Calculations on Ru3W in #59 with WC yield an electronic DOS in a window of about ±0.2 eV centered on the Fermi energy of 0.989 states/eV per atom.
With optB88-vdW, we obtain for InPd2Pt in #123 an electronic DOS in a window of about ±0.2 eV centered on the Fermi energy of 0.822 states/eV per atom and a mean Fermi speed of 3.535 10⁵ m/s.
With LDA, we obtain for CNbRuTa in #187 an electronic DOS in a window of about ±0.2 eV centered on the Fermi energy of 0.577 states/eV per atom.
With r2SCAN+D3(BJ)-ATM, we obtain for Al3CuTi2 in #6 an electronic DOS in a window of about ±0.2 eV centered on the Fermi energy of 0.499 states/eV per atom.
Calculations on BCo2SiZr in #107 with TM yield an electronic DOS in a window of about ±0.2 eV centered on the Fermi energy of 0.495 states/eV per atom.
With PBEsol, we obtain for Co4NiSc5 in #123 an electronic DOS in a window of about ±0.2 eV centered on the Fermi energy of 0.576 states/eV per atom, a spin polarisation of the electronic states near the Fermi level of 6.00 % and a largest on-site spin moment of 0.168 Bohr magnetons.
Calculations on ZrTiPtSe6 in P3m1 with r2SCAN+D3(BJ) yield an electronic DOS in a window of about ±0.2 eV centered on the Fermi energy of 0.154 states/eV per atom.
With HISS+SOC, we obtain for CHf3Mg in #221 an electronic DOS in a window of about ±0.2 eV centered on the Fermi energy of 0.337 states/eV per atom.
With PBEsol, we obtain for Cu4HfMgZn2 in #123 an electronic DOS in a window of about ±0.2 eV centered on the Fermi energy of 0.360 states/eV per atom.
With r2SCAN+rVV10, we obtain for Co3PtSi4 in #146 an electronic DOS in a window of about ±0.2 eV centered on the Fermi energy of 0.424 states/eV per atom.
Calculations on TiFeNiAl in F-43m (+1.5% biaxial strain in the (001) plane) with PBEsol+SOC yield an electronic DOS in a window of about ±0.2 eV centered on the Fermi energy of 0.791 states/eV per atom, a largest on-site spin moment of 0.335 Bohr magnetons and a largest orbital moment magnitude on any atom of 0.008 Bohr magnetons.
With PBEsol, we obtain for Mn2Pt3 in #139 (remark: not the ground state) an electronic DOS in a window of about ±0.2 eV centered on the Fermi energy of 0.878 states/eV per atom, a spin polarisation of the electronic states near the Fermi level of 26.66 %, a Hill shear modulus of 69.85 GPa, a Young's modulus E in the Hill approximation of 186.2 GPa, a second-order elastic constant C11 of 296.6 GPa and a second-order elastic constant C12 of 67.30 GPa.